r²SCAN gives a Mn₂Pt₅Ga(221) slab (#65) a γ_surf of 1.66 J m-2.

r2SCAN+DMFT at 600 K with no U on the anions and a fixed double counting, paramagnetic predicts that CaHoNi₂As₂ (#194) (double counting: fixed, bands: r2scan, kelvin: 600) (remark: 4f levels left out; 4f moments left out) has an energy gap from paramagnetic DMFT of 0.0 eV, a DMFT mass renormalization of 1.20, a linear specific-heat coefficient γ (DMFT, per f.u.) of 4.5 mJ/(mol K²), a largest screened local moment along one axis from paramagnetic DMFT of 0.00 μB and a maximum instantaneous local moment along a single axis (DMFT) of 0.91 μB.

DD-RSH-CAM gives RbErS₂ (#166) (remark: 4f levels left out) a calculated E_gap of 3.98 eV.

r²SCAN gives AlB2 (P6/mmm) a ΔH_f of -0.04 eV atom⁻¹. Experimentally, it has a formation enthalpy of -16 kcal/mol (298 K).